Simulation summary

reaction HF* → F* + H* on Si-terminated tetragonal MoSi2(112) precovered with 14.5 F per nm², 1.24 nm² cell | RPBE//rev-vdW-DF2 (remark: the surface itself rearranges; an adsorbed state may be short-lived; the layer has a lower arrangement that the search missed; the layer rearranges into a higher form than its reference, and a lower one may exist; may include a further rebuilding of the surface) | activation barrier relative to the adsorbed reactant 1.16 eV
[Au(H2O)4]³⁺ + C3H4N2 ⇌ [Au(C3H4N2)(H2O)3]³⁺ + H2O in water, ligand, in any protonation state: pyrazole | r2SCAN-D4/SMD//B3LYP-D4 with 12 explicit outer waters (remark: the same calculation in ωB97M-V/SMD missed its lab check; the method's mean absolute error on like measurements is 1.9 log units) | log10 K_assoc at T = 25 °C 9.3
amorphous InGaZnO4 quenched at 3 K/ps, O atom (bonded to 1 In and 3 Zn; 3.92 Å from the defect) at an O vacancy (charge +2; the missing O was bonded to 3 In and 1 Zn; nearest metals In at 2.2 Å, In at 2.3 Å, In at 2.6 Å, Zn at 2.7 Å and Ga at 3.1 Å) | DFT (r2SCAN) (remark: not checked against measurements; a learned potential made the glass; without the cell's charged background, about 0.2 eV higher per unit of positive charge; with the core hole its sign may differ) | initial-state ΔBE(O 1s) vs. the O mean in the defect-free film 0.22 eV | defect-induced initial-state shift in the O 1s binding energy of the same atom 0.28 eV
reaction Ru(CH2CHCHCH2)(PhEt)* → Ru(PhEt)* + CH2CHCHCH2* on Ru(0001) precovered with 7.5 H per nm², 1.59 nm² cell, PhEt: ethylbenzene | rev-vdW-DF2 (remark: the barrier may be far too high, as the path may not begin at the reactant's lowest pose; DFT didn't follow the whole path) | transition-state Ru–C bond length for the bond being broken 3.08 angstrom | modulus of the imaginary harmonic frequency of the transition structure on a rigid slab 56 cm-1 | transition-state net Bader charge of the adsorbate -0.60 e | ZPE correction to the forward barrier -0.07 eV
bare (001) surface of C54-TiSi2, surface Si atom (bonded to 2 Si and 4 Ti, and to As of the adsorbate; 0.1 Å above the adsorbate-free surface's top heavy atom) beside reacted AsH3 (split into AsH2 (on Si and Ti) and H (on Si and Ti)), coverage 0.64 per nm² | r2SCAN on r2SCAN+rVV10 geometries (remark: the thin slab distorts; the surface is metastable, as it has a lower form; other products may be lower) | Q_Bader of Si (ground state) -0.20 e | Bader charge on Si in the core-hole state, including the charge of the hole -0.87 e
a-SiO2 with a surface OH coverage of 4.1 per nm², reaction O-H* + HfCp(NMe2)3 → O-Hf(C5H5)(NMe2)2* + HNMe2 (HfCp(NMe2)3 = (cyclopentadienyl)tris(dimethylamido)hafnium) at a full inhibitor layer of bis(dimethylamino)dimethylsilane (bound by SiMe2(NMe2)2 + H* → SiC4H12N* + C2H7N; 2.1 per nm²), 1.45 nm² cell | HSE06-D3(BJ)//r2SCAN+rVV10 (remark: not checked against measurements; includes a rearrangement of the surface; one patch of a glass that a learned potential made; the slab has a lower form) | reaction energy to the adsorbed products, relative to the separated reactants -0.83 eV | energy of the separated products relative to the separated reactants -0.57 eV
reaction Cu(CF3C(O)CC(CF3)O)(cod)* → Cu(cod)* + CF3C(O)CC(CF3)O* on Al-terminated θ-CuAl2(001), cod: 1,5-cyclooctadiene | harmonic transition-state theory on r2SCAN+rVV10//rev-vdW-DF2 (remark: the same calculation in rev-vdW-DF2 missed its lab check on barriers; the barrier may be far too high, as the path may not begin at the reactant's lowest pose) | log10 k_fwd (s⁻¹) at 200 °C 5.9 | log10 k_fwd (s⁻¹) at 300 °C 7.6 | log10 k_fwd (s⁻¹) at 400 °C 8.7 | log10 of the reverse rate constant in s⁻¹ at 300 °C, per site at unit coverages 2.0
gas-phase ion-pair formation e⁻ + Rh(MeCp)(C2H4) → Rh(MeCp)⁻ + C2H4⁺ + e⁻ | PBE0-D3(BJ)//ωB97X-D3(BJ) (remark: not checked against measurements) | thermochemical threshold at 0 K 11.55 eV
gaseous Ni(C2H4), name: (ethylene)nickel | B2GP-PLYP-D3(BJ)//ωB97X-D3(BJ) (remark: not checked against measurements; more diffuse functions might bind the anion more) | adiabatic electron affinity -0.01 eV | negative-ion vertical detachment energy -0.02 eV
Si0.5Ge0.5(100)(2×1) at 1 ML Cl coverage (one Cl on each dimer atom), reaction Cl* + SiH3Me → H* + SiH2MeCl (SiH3Me = methylsilane), 1.22 nm² cell | HSE06-D3(BJ)//r2SCAN+rVV10 (remark: not checked against measurements; one random arrangement of the alloy) | reaction energy to the adsorbed products, relative to the separated reactants -0.44 eV | energy of the separated products relative to the separated reactants -0.30 eV | reaction energy for desorption of the gaseous product 0.14 eV
gas-phase dissociative ionization e⁻ + MgCl(SMe) → MgCl⁺ + SMe + 2 e⁻ | r2SCAN-D4//ωB97X-D3(BJ) (remark: not checked against measurements) | thermochemical threshold at 0 K 10.80 eV
C–H scission step C5H5(a) → cyclo[CCHCHCHCH](a) + H(a) on the CoAl(110) slab with Al/Co termination | r2SCAN+rVV10//rev-vdW-DF2 (remark: the same calculation in rev-vdW-DF2 missed its lab check; the slab's lower magnetic state isn't used) | activation barrier relative to the adsorbed reactant 0.87 eV